Compound	Space group	System	Method	Remark	Result
TiSi2	Cmcm	Ir-on-Ti substitution, chemical-potential range limited by precipitation of the pure elements or by vacancies forming spontaneously, without other compounds as competing phases	PBEsol on r2SCAN geometries	not checked against measurements	heat of solution of bulk iridium at the Ti-rich limit 2.54 eV; heat of solution of bulk iridium at the Si-rich limit 0.52 eV
TaN	P-62m	B at a vacancy trap on the N sublattice, B with 5 Ta neighbors, incl. vacancy formation, μ_B from α-B, μ_N from elemental N	r2SCAN+rVV10 on rescaled r2SCAN geometries	not checked against measurements	solution energy without ZPE correction 2.54 eV